First-principles data

compound; case; method; smallest interatomic distance between non-bonded adsorbate Ru and surface H atoms [Å]; largest Ru-C bond length change, adsorbed minus free molecule [Å]
Ru(EtCp)2 adsorbed on hydroxylated β-Ga2O3(010), with 5.8 terminal OH and 5.8 bridging OH per nm²; coverage 0.73 per nm², intact; r2SCAN+rVV10; 2.88; 0.012